Calculated properties

| compound | system | method | remark | result |
|---|---|---|---|---|
| Ta segregant at the Al-terminated Ir(111)/α-Al2O3(0001) coincidence interface | on the most loosely packed Ir site, 0.77 nm²/solute, 3:1 matched surface cells, rotated 30°, Al2O3 strained by -1.1%/-1.1% | r²SCAN | not checked against measurements; an idealized interface, with no sites tried inside the Al2O3; the cell's two interfaces act on each other across the thin layer | ΔE_seg (bulk Ir substitutional reference, negative = exothermic segregation) 0.18 eV |
| Ru at the Σ7 symmetric tilt GB with (321) boundary plane and [-111] rotation axis in fcc Ir | most compressed Ir substitutional site, solute coverage 1/0.83 nm⁻² | r²SCAN | this method missed its lab check | ΔE_seg (bulk Ir substitutional reference, negative = exothermic segregation) -0.03 eV |
| W at the coherent Ir(111)/Ru(0001) interface | 0.77 nm² of interface per solute atom, supercell with 1:1 surface cells, rotation angle 0°, in-plane strains in Ru of 0.5% and 0.5% | PBEsol | not checked against measurements; an idealized interface, with no sites tried inside the Ru | lowest segregation energy, referenced to a substitutional site in bulk Ir (negative values favour segregation) 0.16 eV |